Calculated properties

(100)-oriented Ir2Co surface (C2/m), 4.7 Å thick
functional: DFT (PBEsol)
work function: 5.36 eV